Calculated properties

* titanium tin platinum selenide TiSnPtSe₆ in P3m1, no. 156, +1.2% equibiaxial strain in (0001): r2SCAN+D3(BJ) out-of-plane strain ε_⊥ for the (0001) orientation -1.381 %
* zinc indium gallium oxide Zn₄InGaO₇ in P6₃/mmc, no. 194, +1.2% equibiaxial strain in (0001): DFT (r2SCAN) out-of-plane strain ε_⊥ for the (0001) orientation -1.044 %
* Li5HF4 in R-3m, +1% biaxial strain in the (0001) plane: DFT (r2SCAN) out-of-plane strain ε_⊥ for the (0001) orientation -0.311 %
* χ-WCo₃, -3% equibiaxial strain in (0001): DFT (r2SCAN) out-of-plane strain ε_⊥ for the (0001) orientation 1.802 %
* barium lanthanum telluride BaLaTe₂ in R3̄m, no. 166, -1% equibiaxial strain in (0001): DFT (r2SCAN) out-of-plane strain ε_⊥ for the (0001) orientation 1.088 %
* ordered Sn₀.₅Ge₀.₅S₀.₂₅Te₀.₇₅ in R3m, no. 160, +1.5% equibiaxial strain in (0001): DFT (r2SCAN) out-of-plane strain ε_⊥ for the (0001) orientation -1.918 %
* Ta2CN in P3m1, -3% biaxial strain in the (0001) plane: DFT (r2SCAN) out-of-plane strain ε_⊥ for the (0001) orientation 2.622 %
* CaAgSeCl in R3̄m, no. 166, +1.5% equibiaxial strain in (0001): HSE06+D3 out-of-plane strain ε_⊥ for the (0001) orientation -2.477 %
* Ca₃S₂Te in P3̄m1, no. 164, -0.75% equibiaxial strain in (0001): DFT (r2SCAN) out-of-plane strain ε_⊥ for the (0001) orientation 0.535 %
* ordered In₀.₅Al₀.₅N in R3̄m, no. 166, +2.4% equibiaxial strain in (0001): DFT (r2SCAN) out-of-plane strain ε_⊥ for the (0001) orientation -0.873 %
* aluminum tin telluride AlSnTe₃ in P3̄1m, no. 162, +2% equibiaxial strain in (0001): r2SCAN+rVV10 out-of-plane strain ε_⊥ for the (0001) orientation -1.200 %
* Mg₂CaBN₃ in P6₃/mmc, no. 194, -1.5% equibiaxial strain in (0001): DFT (r2SCAN) out-of-plane strain ε_⊥ for the (0001) orientation 0.436 %
* Ca₃Sb₂S₄Te₂ in R3̄m, no. 166, -1.5% equibiaxial strain in (0001): r2SCAN+D3(BJ) out-of-plane strain ε_⊥ for the (0001) orientation 1.256 %
* MgRh₅ intermetallic in R32, no. 155, +1.2% equibiaxial strain in (0001): DFT (r2SCAN) out-of-plane strain ε_⊥ for the (0001) orientation -0.904 %
* Y3As2Bi in P-3m1, +1.6% biaxial strain in the (0001) plane: DFT (r2SCAN) out-of-plane strain ε_⊥ for the (0001) orientation -1.271 %
* Ti₅In intermetallic in P6̄2m, no. 189, +0.5% equibiaxial strain in (0001): DFT (r2SCAN) out-of-plane strain ε_⊥ for the (0001) orientation -0.309 %